Simulation summary

Formula & Functional & Remark & Segregation energy from the same defect in bulk RuAl (negative if bound) [eV] \\
\hline
diffusion of the interstitial C along the Σ3 (111)[1-10] symmetric tilt grain boundary in CsCl-type RuAl & RPBE & not checked against measurements & 0.33 \\